{"compound": "NiCuZnAl", "space_group": "No. 99", "system": "(110) slab, 6.1 Å thick layer", "method": "LDA", "remark": "doubtful: it includes the strain energy of another functional's geometry", "surface energy σ [J/m²]": 1.72}
{"compound": "Mo4GaTe4S4", "space_group": "No. 119", "system": "substitutional chlorine impurity at the sulfur site (ClS), substituted fraction x = 1/8", "method": "PBEsol", "length of lattice vector a [Å]": 7.437, "c [Å]": 10.52, "average distance from the dopant site to its 3 nearest neighbors [Å]": 2.382, "relative variation of the volume per atom [%]": -0.125}
{"compound": "TiCo2Al2", "space_group": "I4mm", "system": "(110) surface, 11.9 Å film", "method": "r2SCAN+rVV10", "density of electronic states g(E) within roughly 0.2 eV on either side of the Fermi level [states/eV per atom]": 0.706}
{"compound": "NiAs-type titanium monosulfide", "system": "substitutional copper impurity at the titanium site (CuTi), substituted fraction x = 1/18", "method": "r2SCAN", "length of lattice vector a [Å]": 3.304, "c [Å]": 6.326, "average distance from the dopant site to its 6 nearest neighbors [Å]": 2.496, "relative variation of the volume per atom [%]": 0.867}